Calculated properties

* ZnSnO3 (C2/m): r2SCAN+rVV10 cell volume per atom 12.2 Å3/atom
* MgZn2O3 (magnesium zinc oxide) (I-4m2, #119), P = 4 GPa: TM cell volume per atom 11.6 Å3/atom
* SnSi3 (tin silicide) (P3m1, #156), biaxial ε_∥ = +1.5%, (0001) plane: r²SCAN cell volume per atom 24.1 Å3/atom
* Ta-Mo-Ru-Rh compound TaMoRu3Rh3 (P-6m2, #187): rev-vdW-DF2 cell volume per atom 14.2 Å3/atom
* Al2In2P3As (P3m1, #156): AM05 cell volume per atom 23.6 Å3/atom
* Cd2Mg2SeTe3 (R3m, #160): r²SCAN cell volume per atom 32.7 Å3/atom
* Cd2SSe (P-4m2, #115): Stillinger-Weber (force field) cell volume per atom 26.2 Å3/atom
* MgAg2GeSe4 (I-4, #82), ε_[100] = +1.6%, uniaxial: B1WC cell volume per atom 25.1 Å3/atom